Calculations on Lu2Zr2S7 in Fd-3m with PBEsol yield a ΔH$_f$ of -1.57 eV atom⁻¹.

With PBEsol, we obtain for AgCaSbSr in F-43m, no. 216 a longitudinal sound speed in the polycrystalline material of 3.759 km/s, an aggregate shear-wave velocity V$_S$ of 2.181 km/s and a Debye temperature from elastic wave velocities of 237.7 K.